Compound	System	Functional	Al-N distance in the transition state (breaking bond) [Å]	Magnitude of the transition state's imaginary frequency (rigid slab) [cm-1]	Net Bader charge on the adsorbate in the transition state [e]	Zero-point correction to the forward barrier [eV]
AlH2(N(CH3)2)(a) → AlH2(a) + N(CH3)2(a) on mixed Al/Ru-terminated RuAl (110)	-	rev-vdW-DF2	2.31	121	0.14	-0.03
the reaction AlH3(N(CH3)3)* → AlH3* + N(CH3)3* on Al/Ir-terminated IrAl(110) precovered with 6.8 Cl per nm²	1.02 nm² cell	rev-vdW-DF2	3.43	33	1.00	-0.12